DFT results

| crystal | case | method | remark | result |
|---|---|---|---|---|
| potassium-doped Hf<sub>0.5</sub>Zr<sub>0.5</sub>O<sub>2</sub>, antipolar orthorhombic phase (Pbca), 6.25% of cation sites doped, 4.69% of oxygen sites vacant as compensation | stress-free, Hf<sub>15</sub>Zr<sub>15</sub>K<sub>2</sub>O<sub>61</sub> SQS supercell, one configuration | r2SCAN+rVV10 | - | CN_eff(K) 6.3; d<sub>mean</sub>(K), bond length 2.590 Å; CN_eff(Hf) 6.6; d<sub>mean</sub>(Hf), bond length 2.122 Å; CN_eff(Zr) 6.4; d<sub>mean</sub>(Zr), bond length 2.136 Å |
| C_i near the SiO<sub>2</sub>/4H-SiC(1-100) interface | in amorphous SiO<sub>2</sub>, 1.0 Å from interface 2, coordinated by 1 C and 3 Si in charge state +2 and by 1 C and 2 Si in charge state -2 | HISS | one site in one model; includes a wider rearrangement of the stack; the defect moves or rebonds away from this site; not converged with the cell's size; the same calculation in HSE06 missed its lab check | Hubbard U of the defect level, U_eff, with q = 0 as the middle charge state 3.98 eV |
| amorphous Ga-Zn oxide (Ga:Zn = 1:2) | Ga atom (with a share of the trapped electrons; neighbours O at 1.88, 1.95 and 1.97 Å; nearest metal Zn at 2.40 Å; 5.83 Å from the defect) at interstitial H (charge -1; as a hydroxyl; nearest metals Zn at 2.2 Å, Zn at 2.4 Å, Zn at 2.5 Å, Zn at 2.6 Å and Zn at 2.7 Å) | LAK on r2SCAN geometries | such values missed their lab check; a learned potential made the glass; metals trap two of the electrons, and in HSE06 such forms are almost never as stable as charge +1; includes a lasting rearrangement of the glass | ⁷¹Ga quadrupole coupling C_Q (eQV_zz/h) -32.5 MHz; η<sub>Q</sub> 0.49 |
| amorphous In-Ga oxide (In:Ga = 1:5) | Ga atom (bonded to 4 O at 1.81 to 1.93 Å), defect-free, quenched sample 3 | HSE06 on r2SCAN geometries | such values missed their lab check; a learned potential made the glass | ⁷¹Ga quadrupole coupling C_Q (eQV_zz/h) -24.9 MHz |